{"formula": "Ga4PdHo", "sg": "Cmcm, No. 63", "xc": "BEEF-vdW", "ρ [g/cm³]": 8.09, "DOS at EF [per eV per atom]": 0.29}
{"formula": "ZnCdCu4Si2S8", "sg": "P-42m, No. 111", "xc": "r²SCAN", "net magnetization [Bohr magnetons per atom]": 0.00}
{"formula": "Na3SI", "sg": "Pnma", "case": "(010) surface", "xc": "r²SCAN+rVV10", "surface energy γ [J/m2]": 0.33}
{"formula": "SrHfO3", "sg": "Pnma", "xc": "HSE06 (on a learned potential's structures, which DFT didn't relax again where its forces were small, with any size correction from that potential's own relaxations, and in HSE06's lattice)", "remark": "here with no correction for the supercell's size", "O vacancy migration barrier for 3D diffusion (HSE06) [eV]": 0.68}